First-principles data

- near-interfacial O_i defect in an a-HfO2/a-SiO2 stack, depth 1.0 Å in a-HfO2 from interface 2, q = +2: 2 Hf and 1 O neighbours, q = -2: 2 Hf and 1 Si neighbours: HISS (remark: one site in one model; a metastable level in HSE06; the same calculation in HSE06 missed its lab check) ε(+2/+1) − E_VBM, a-HfO2 2.15 eV
- W on Hf's site near the interface of amorphous HfO2 on monolayer WSe2, 5.9 Å into the amorphous HfO2 from interface 1, at a site bonded to 7 O: HSE06+D3(BJ) (remark: one site in one model; this method missed its lab check) ε(+1/0) − E_VBM, a-HfO2 2.93 eV, CTL (+1/0) depth below the a-HfO2 CBM 2.62 eV
- near-interfacial O_i defect in an a-HfO2/a-Al2O3 stack, in amorphous Al2O3, 0.3 Å from interface 2, coordinated by 2 Al and 1 Hf in charge state 0 and by 2 Al and 1 Hf in charge state -2: TASK (remark: one site in one model; includes a wider rearrangement of the stack; the defect moves or rebonds away from this site; not converged with the cell's size; the same calculation in HSE06 missed its lab check) ε(0/-2) − E_VBM, a-HfO2 1.19 eV
- nitrogen substituting for oxygen near the interface of amorphous HfO2 on amorphous InGa3Zn2O8, interface 1, depth 2.3 Å into a-InGa3Zn2O8, CN(Ga) = 2, CN(In) = 1: HSE06 (remark: one site in one model; a metastable level; the glass itself may hold the carrier; includes a wider rearrangement of the stack; not converged with the cell's size; this method missed its lab check) ε(+2/+1) − E_VBM, a-HfO2 1.58 eV, CTL (+2/+1) depth below the a-HfO2 CBM 3.98 eV
- N vacancy close to the GaN(0001)/HfO2 interface, 3.5 Å deep in GaN from interface 2, the N-polar (000-1) face of GaN in contact with HfO2, 4-fold Ga coordinated: HSE06 (remark: one site in one model; a metastable level; this method missed its lab check) ε(+2/+1) − E_VBM, a-HfO2 1.37 eV, CTL (+2/+1) depth below the a-HfO2 CBM 4.19 eV, (0/-1) charge transition level above the VBM of GaN 3.04 eV, energy from the 0/-1 defect transition level up to the GaN CBM 0.17 eV, ε(0/-1) − E_VBM, a-HfO2 3.69 eV, CTL (0/-1) depth below the a-HfO2 CBM 1.87 eV